First-principles data

At the HSE06@PBE level, Ca2BiNbO6 (I4/m) (on the lattice of Sr2BiNbO6) shows a computed bandgap of 3.50 eV.

At the DFT (LDA) level, ZnGa2S2Se2 (Cmm2) shows a bulk modulus K of 57 GPa.